Crystal  Space group  System  Functional  Remark  Result
diamond cubic Si  Fd-3m  Mg on Si's site, charge 0, spin 1, about C3v symmetry, nucleus: Si with 3 Si at 2.32 to 2.33 Å and 1 Mg at 2.61 Å, with the most spin, mean of 3 alike  r²SCAN on HSE06 geometries  -  spin density integrated over the atom's Voronoi cell 0.264 electrons
4H-SiC  P63mc  O on C's site next to interstitial H, 4H polytype, charge 0, spin 1/2, on the quasi-cubic site of C, about C1 symmetry, nucleus: Si with 4 C at 1.88 to 1.89 Å, 2.96 Å from the atom with the most spin  PBEsol on HSE06 geometries  this charge is never the stable one  spin density integrated over the atom's Voronoi cell 0.032 electrons
monoclinic HfO2  #14  Fe_i center, charge +3, spin 3/2, about Ci symmetry, nucleus: Fe with 4 O at 1.81 to 1.85 Å and 2 Hf at 2.58 to 2.59 Å, part of the defect and with the most spin  PBEsol on HSE06 geometries  -  spin density integrated over the atom's Voronoi cell 2.528 electrons
beta-Si3N4  -  P_N center, charge -1, spin 1/2, on the N site with 3 Si at a mean 1.74 Å, about C1 symmetry, nucleus: Si with 4 N at 1.71 to 1.73 Å, 4.77 Å from the atom with the most spin  HSE  this charge is never the stable one  spin density integrated over the atom's Voronoi cell 0.018 electrons; site-projected net spin of s character (PAW sphere) 0.008 electrons; p-orbital spin population in the atom's PAW sphere 0.009 electrons; atomic d spin population ρ_d (PAW sphere) 0.001 electrons